[r2SCAN+rVV10] amorphous SiO2 film surface with an areal OH density of 4.1/nm², reaction O-[C10H23Si]* + MoO2Cl2 → O-MoOCl2(O[C10H23Si])* at a full inhibitor layer of (dimethylamino)dimethyl(octyl)silane (bound by SiMe2(nOct)(NMe2) + H* → SiC10H23* + C2H7N; 2.8 per nm²), less one molecule per cell,, supercell area of 1.45 nm² (remark: one patch of a glass that a learned potential made; the reference layer relaxed to a lower form; the slab has a lower form): q_Bader of the reacting Si atom at the transition state = 2.96 e, q_Bader of the reacting Mo atom at the transition state = 2.53 e